Calculated properties

r²SCAN run on Nb2RhTe4 (space group C2/m) finished: DOS(EF) (with SOC) = 0.45 per eV per atom
r²SCAN run on Ca3Hf2TaN6 (space group C2/m) finished: DOS(EF) (with SOC) = 0.15 per eV per atom, cohesive energy including spin-orbit coupling = 6.24 eV atom⁻¹
r²SCAN run on Ir2MoAl (space group P4/mmm) finished: DOS(EF) (with SOC) = 0.24 per eV per atom
r²SCAN run on La3Pt4Ga4 (space group Immm) finished: DOS(EF) (with SOC) = 0.47 per eV per atom
r²SCAN run on Ca2Pd5Au12 (space group R-3m) finished: DOS(EF) (with SOC) = 0.31 per eV per atom
r²SCAN run on B2 MgTl finished: DOS(EF) (with SOC) = 0.31 per eV per atom
r²SCAN run on PtGeBi (space group P2_13) finished: DOS(EF) (with SOC) = 0.52 per eV per atom
r2SCAN+rVV10 run on OsOCl4 (space group I4/m) finished: DOS(EF) (with SOC) = 0.16 per eV per atom, cohesive energy including spin-orbit coupling = 3.44 eV atom⁻¹
r²SCAN run on Sr2Pd3Sb2As (space group Immm) finished: DOS(EF) (with SOC) = 0.29 per eV per atom
r2SCAN+rVV10 run on BaSrSn2Sb (space group Imm2) finished: DOS(EF) (with SOC) = 0.36 per eV per atom
r²SCAN run on Ca2CuAuN (space group P2_1/m) finished: DOS(EF) (with SOC) = 0.50 per eV per atom
r²SCAN run on SrPd2InSn (space group P2_1/m) finished: DOS(EF) (with SOC) = 0.55 per eV per atom